Calculated properties

r2SCAN on r2SCAN+rVV10 geometries gives a free-standing ZrO<sub>2</sub> slab (parent phase: polar orthorhombic Pca21, orientation: (101), cation layers: 8) (polar axis c, at +3% biaxial strain, with 1 × (OH⁻ added on the positive face and H⁺ added on the negative face) per 39 Å² cell) (remark: not checked against measurements) a γ<sub>surf</sub> (mean of both faces, relative to the equally strained crystal and free H2O at 0 K) of 1.18 J/m^2, an energy relative to the bulk monoclinic (P21/c) phase without strain and free H2O at 0 K of 463.9 meV per cation, an energy of the corresponding bulk at the same strain with respect to unstrained monoclinic (P21/c) bulk of 101.1 meV per cation and an E(products) − E(reactants) per pair of charges put on the faces when the bare slab takes up H<sub>2</sub>O of -2.317 eV.

one-shot HSE06 on r2SCAN+rVV10 orbitals and geometries gives a free-standing HfO<sub>2</sub> slab (parent phase: polar orthorhombic Pca21, orientation: (110), cation layers: 8) (polar axis c, with 1 H2O taken up on each face per 36 Å² cell) (remark: the same calculation in r2SCAN+rVV10 missed its lab check) a γ<sub>surf</sub> (mean of both faces, relative to the crystal and free H2O at 0 K) of 0.73 J/m^2 and an E<sub>ads</sub> per H<sub>2</sub>O on the clean slab (negative if exothermic) of -2.146 eV.

LDA on r2SCAN+rVV10 geometries predicts that an unsupported 8-cation-layer Hf<sub>0.5</sub>Zr<sub>0.5</sub>O<sub>2</sub> (112) slab cleaved from the tetragonal P42/nmc phase (indexed on a 3.6 × 3.6 × 5.2 Å cell, Hf and Zr in alternate planes, with 1 × (3 O replaced by 2 N) on each face per 37 Å² cell) (remark: not checked against measurements; it may have no barrier to the lower form; only metastable) has a γ<sub>surf</sub> (mean of both faces, relative to the crystal and free NH3 and H2O at 0 K) of 3.73 J/m^2, an excess energy over the bulk monoclinic (P21/c) polymorph and free NH<sub>3</sub> and H<sub>2</sub>O molecules at 0 K of 1151.6 meV per cation and an absolute electrostatic potential energy difference between the vacuum regions on either side of the slab of 0.07 eV.

r2SCAN on r2SCAN+rVV10 geometries gives a free-standing brookite TiO<sub>2</sub>(001) slab with 6 cation layers (indexed on a 9.2 × 5.4 × 5.1 Å cell, with 7 H2O taken up on each face per 50 Å² cell) (remark: the same calculation in r2SCAN+rVV10 missed its lab check) a γ<sub>surf</sub> (mean of both faces, relative to the crystal and free H2O at 0 K) of -0.88 J/m^2 and an E<sub>ads</sub> per H<sub>2</sub>O on the clean slab (negative if exothermic) of -0.904 eV.